DFT results

At the RPBE on rescaled PBEsol geometries level, the solute Ru on the (110) surface of W (Im-3m) (unreconstructed, with the step along [1-11], on the vicinal (5 4 -1) surface with terraces 11.6 Å wide, one Ru per 8.2 Å of step, with Ru in place of a step-edge W atom) shows a Ru site moment, m(Ru) of 0.0 Bohr magnetons.